Simulation summary

| compound | case | method | remark | initial-state Zn 1s core-level binding energy shift relative to the Zn average in the defect-free film [eV] | Zn 1s BE shift (initial state only, same atom, defective minus pristine) [eV] |
|---|---|---|---|---|---|
| InGaZnO4 with an amorphous structure | Zn atom (bonded to 4 O; 2.94 Å from the defect) at an O vacancy holding two H (charge 0; as two H on metals; the missing O was bonded to 3 In and 1 Zn; nearest metals In at 2.1 Å, In at 2.3 Å, Zn at 2.3 Å, In at 2.4 Å and Zn at 2.9 Å) | DFT-r2SCAN | not checked against measurements; a learned potential made the glass; includes a lasting rearrangement of the glass; with the core hole its sign may differ | 0.08 | -0.07 |